Computed values

Crystal  Symmetry  System  Theory  Remark  Result
gaseous RuBrCl3  -  -  r2SCAN-D4//ωB97X-D3(BJ)  a ground state's spin is unsure  singlet–triplet gap (ET − ES) 16.3 kJ/mol; energy of the quintet relative to the singlet -9.8 kJ/mol
decomposition of adsorbed RuCl2(CO)3 to adsorbed RuCl2(CO)2 and adsorbed CO on Ru(0001) with 3.9 preadsorbed Cl atoms per nm²  -  in-plane cell area 1.02 nm²  harmonic transition-state theory on optB88-vdW//rev-vdW-DF2  the same calculation in rev-vdW-DF2 missed its lab check on clean surfaces' barriers; the saddle has no imaginary mode on a rigid slab; the layer rearranges into a higher form than its reference, and a lower one may exist; any barrier to entering the layer is left out; may be too fast, as any rise to the separated fragments isn't counted  log10 γ (reaction probability per gas-phase collision with the surface, no blocking by the layer, 300 °C) 0.0
non-crystalline In–Ga–Zn oxide with [In]:[Ga]:[Zn] = 1:4:1  -  O atom (bonded to 1 In, 1 Ga and 1 Zn; 2.55 Å from the defect) at an O vacancy (charge 0; the missing O was bonded to 1 In, 1 Ga and 1 Zn; nearest metals Ga at 1.5 Å, In at 1.8 Å, Zn at 2.5 Å, Ga at 3.3 Å and Ga at 3.5 Å)  r2SCAN meta-GGA  such values missed their lab check; a learned potential made the glass  ¹⁷O quadrupole coupling constant (C_Q) 4.81 MHz; ηQ 0.57
hexagonal vanadium mononitride (VN)  P-6m2  interstitial tantalum atom (Ta_i)  optB86b-vdW on r2SCAN geometries  not checked against measurements; it pushes an atom of V off its site  dissolution energy of Ta, referenced to bulk Ta 9.49 eV